First-principles data

MoSi2-type Ti2Pd [I4/mmm], (001) surface | r²SCAN+rVV10 | γ$_{surf}$: 2.23 J m⁻²
LiGaSi$_2$N$_4$(1 1 0) [I$\bar{4}$, No. 82] | r2SCAN meta-GGA | γ$_{surf}$: 2.93 J m⁻²
Pt3Cd [Pmma], (001) surface | DFT (PBE) | γ$_{surf}$: 1.21 J m⁻²
LiBa$_2$Si$_3$(10$\bar{1}$1) [P6/mmm, No. 191] | DFT (PBE) | γ$_{surf}$: 0.67 J m⁻²